Q: What does DFT-r2SCAN give for CsRbHgGeSe₄ [I222, No. 23]?
A: The mean electronic relative permittivity is 5.140 and the long-wavelength refractive index (mean over directions) is 2.267.

Q: What does DFT-r2SCAN give for orthorhombic BaSi2 [Pnma] (-1% uniaxial strain along [010]) (remark: doubtful)?
A: The mean electronic relative permittivity is 10.32 and the long-wavelength refractive index (mean over directions) is 3.213.

Q: What does DFT-PBEsol give for Mg2Si2PSb2As [C2] (remark: doubtful)?
A: The mean electronic relative permittivity is 11.93 and the long-wavelength refractive index (mean over directions) is 3.453.

Q: What does DFT-PBEsol give for Al₄Si₃GeP₄ [Cm, No. 8] (remark: doubtful)?
A: The mean electronic relative permittivity is 10.60 and the long-wavelength refractive index (mean over directions) is 3.255.

Q: What does DFT-PBEsol give for CdZn3Se4 [Pm] (remark: doubtful)?
A: The mean electronic relative permittivity is 7.432 and the long-wavelength refractive index (mean over directions) is 2.726.

Q: What does r2SCAN+D3(BJ)-ATM give for Rb₄H₂O₂BrCl [Pm, No. 6]?
A: The mean electronic relative permittivity is 2.390 and the long-wavelength refractive index (mean over directions) is 1.546.

Task: estimate the HLE16 result for Ag₃TaSSe₃ [R3m, No. 160].
Answer: mean electronic relative permittivity 3.939, long-wavelength refractive index (mean over directions) 1.985 and birefringence (extraordinary less ordinary index) 0.001

Q: What does GAM give for CaCdAsH [P63mc] (+1.5% uniaxial strain along [11-20], other dimensions held) (remark: doubtful)?
A: The mean electronic relative permittivity is 9.345 and the long-wavelength refractive index (mean over directions) is 3.057.

Q: What does DFT-PBEsol give for KLiZnTe2 [P3m1] (remark: doubtful)?
A: The mean electronic relative permittivity is 6.473 and the long-wavelength refractive index (mean over directions) is 2.544.

Q: What does DFT-r2SCAN give for RbKNaRhH₆ [P3m1, No. 156]?
A: The mean electronic relative permittivity is 2.704, the long-wavelength refractive index (mean over directions) is 1.644 and the birefringence (extraordinary less ordinary index) is -0.030.

Task: estimate the DFT-PBEsol result for Mg3CdF8 [Immm].
Answer: mean electronic relative permittivity 2.194 and long-wavelength refractive index (mean over directions) 1.481

Q: What does DFT-r2SCAN give for Al₃Ga₅Si₄O₂₀ [P1, No. 1]?
A: The mean electronic relative permittivity is 2.892 and the long-wavelength refractive index (mean over directions) is 1.701.